DFT results

Li$_6$Hf$_2$O$_7$ [C2/c], +1.2% uniaxial strain along [100]; PBE; hole mass (harmonic mean over directions) 1.226 m_e; energy relative to the unstrained cell 0.788 meV/atom; uniaxial stress, positive in tension 2.250 GPa
MoCu [P4/mmm]; PET-OMAD-S (machine-learned potential); volume 13.4 Å³ per atom
quartz (silica) [P3$_2$21], +0.75% biaxial strain in the (11-20) plane; non-SCC DFTB (tight binding); energy relative to the unstrained cell 0.287 meV/atom; mean in-plane stress, positive in tension 0.514 GPa
Li$_2$TaNbO$_6$ [R$\bar{3}$]; SCAN (remark: doubtful: it includes the strain energy of another functional's geometry); formation energy -2.91 eV per atom
yttrium scandate (YScO$_3$) [P6$_3$/mmc], -0.8% uniaxial strain along [1-100]; PBE; electron effective mass 0.92 electron masses
δ-MoN [P63mc], -0.5% biaxial strain in the (0001) plane; r2SCAN; density of states within about 0.4 eV of the Fermi level 0.387 states/eV per atom
TaNbC [P3m1]; PET-OMAD-S (machine-learned potential); volume 13.7 Å³ per atom
Mg$_3$Zr$_2$O$_7$ [I4/mmm]; PBEsol; formation energy -2.60 eV per atom
CaMnPb$_2$ [I4/mmm]; PET-OMat-S (machine-learned potential) (remark: not the ground state); bulk modulus 33 GPa
GaAlAs$_2$ [P3m1], at 20 GPa; r2SCAN; calculated band gap 1.43 eV
Ge3Si [P63mc], -2.4% biaxial strain in the (0001) plane; MACE-MPA-0 (machine-learned potential); energy relative to the unstrained cell 14.69 meV/atom; mean in-plane stress, positive in tension -4.529 GPa
hexagonal close-packed ruthenium; PET-MAD-S 1.6 (machine-learned potential) (remark: without LO-TO splitting); highest zone-center phonon 228 cm⁻¹
Li$_3$Pb [Fm$\bar{3}$m], on the lattice of Li3Ge; PBE; lowest optical phonon at the zone centre (negative if imaginary) 260.9 cm⁻¹
Cd$_3$MnO$_4$ [Pm$\bar{3}$m]; r2SCAN; magnetic moment 0.00 μB per atom
MoSi$_4$C$_5$ [P3m1], -1.5% uniaxial strain along [0001]; MACE-MPA-0 (machine-learned potential); energy relative to the unstrained cell 2.789 meV/atom; uniaxial stress, positive in tension -5.283 GPa
InGaSSe [R3m], +1.5% uniaxial strain along [11-20]; PBE+D3(BJ) (remark: doubtful); static dielectric constant 10.4